C13H13NO2 [Cc] was studied in r²SCAN+rVV10, where its first-neighbor distance r(C–H) equals 1.08 Å, its first-neighbor distance r(C–O) equals 1.23 Å, its first-neighbor distance r(C–N) equals 1.36 Å and its shortest C–C bond length equals 1.39 Å.
Within r²SCAN + spin-orbit coupling, LaAuO₃ [P2₁/m] is found to have a hole-band spin splitting of 0.00 meV, a linear-in-k valence-band spin-splitting parameter of 0.00 eV Å, a spin-splitting energy ΔE (CB) of 0.00 meV and a CB spin-splitting coefficient α of 0.00 eV Å.
Within r2SCAN, Re₃Fe₂ [P4₁32] is found to have a total magnetic moment per atom of 0.8 Bohr magnetons per atom.
HfVAl₆ [P4/mmm] was studied in r2SCAN, where its shortest Al–Al bond length equals 2.71 Å, its first-neighbor distance r(Hf–Al) equals 2.71 Å and its first-neighbor distance r(V–Al) equals 2.71 Å.
LiCd₂IO₆ [R3̄] was studied in r²SCAN shifted to the HSE06 gap, where its direct absorption edge (α = 1 μm⁻¹) equals 4.31 eV, its calculated optical absorption onset relative to Eg equals 0.95 eV, its direct absorption edge (α = 10 μm⁻¹) equals 4.72 eV, its direct absorption coefficient at 589 nm equals 0.00 per μm and its ideal solar conversion efficiency of a 0.5 micron thick PV cell without phonon-assisted absorption equals 0.1 %.
AcRhH₆ [R3̄m] was studied in r²SCAN + spin-orbit coupling, where its hole-band spin splitting equals 0.00 meV, its linear-in-k valence-band spin-splitting parameter equals 0.00 eV Å, its spin-splitting energy ΔE (CB) equals 0.00 meV and its CB spin-splitting coefficient α equals 0.00 eV Å.
Within r2SCAN, Mg3In4Bi [C2/m] is found to have a reflectivity (450 nm) of 83 %, a reflectivity (550 nm) of 83 %, a reflectivity (633 nm) of 84 % and a reflectivity (650 nm) of 85 %.
Within r²SCAN+rVV10, NaTlHg₂Cl₈ [P1̄] is found to have a VB1–VB2 splitting of 0.01 eV.
MoCr₂Ir₅ [Fmm2] was studied in r2SCAN, where its Mo-4d N(EF) per eV per Mo atom equals 0.54, its Cr-3d N(EF) per eV per Cr atom equals 0.60 and its Ir-5d N(EF) per eV per Ir atom equals 0.44.
Within r2SCAN, BaCaAs₂O₇ [P1̄] is found to have a Ba 5p orbital occupancy per atom of 5.9, an occupied Ba 5p band center relative to the valence band maximum of -9.76 eV, an As 4s orbital occupancy per atom of 0.5, an occupied As 4s band center relative to the valence band maximum of -7.81 eV, an As 4p orbital occupancy per atom of 1.2 and an occupied As 4p band center relative to the valence band maximum of -4.12 eV.
Within r2SCAN, CrCoZn2 [P4mm] is found to have a first-neighbor distance r(Co–Zn) of 2.49 Å, a first-neighbor distance r(Cr–Co) of 2.49 Å and a shortest Zn–Zn bond length of 2.66 Å.
Within r2SCAN, HfNb₂Ru₅B₂ [Cmmm] is found to have a ħω_p of 2.42 eV, a square root of the mean-square Fermi velocity of 3.57 ×10⁵ m/s, an electrical resistivity times electron MFP of 32.8 ×10⁻¹⁶ Ω m², a lowest plasma frequency ωp of 1.68 eV, a maximum plasma energy ħω_p of 3.34 eV and a figure of merit ρλ along the optimal transport axis of 19.1 ×10⁻¹⁶ Ω m².
Cs₃Sm₂DySe₆ [C2/m] was studied in r²SCAN+rVV10, where its density-of-states mass of conduction electrons equals 1.2 m_0, its effective density of states for electrons at T = 300 K equals 3.2e+19 per cm³, its energy offset of the second conduction band from the first equals 0.49 eV, its effective mass of holes equals 0.79 m_0, its valence-band density-of-states effective mass equals 1.5 m_0 and its NV (300 K) equals 4.4e+19 per cm³.
Within r2SCAN, Ni₂PdZn₃ [P4/mmm] is found to have a width of the hyperbolic region of 0.00 eV and an avg. Im ε_inter for λ from 800 to 2500 nm of 22.
Within r2SCAN, BaYCuSeS2 [Cmcm] is found to have a density-of-states mass of conduction electrons of 0.76 m_0, an effective density of states for electrons at T = 300 K of 1.6e+19 per cm³, an energy offset of the second conduction band from the first of 0.47 eV, an effective mass of holes of 0.93 m_0, a valence-band density-of-states effective mass of 1.1 m_0 and a NV (300 K) of 3e+19 per cm³.
Ba₃S₄I₂ [C2/c] was studied in r²SCAN+rVV10, where its bulk elastic modulus equals 34 GPa.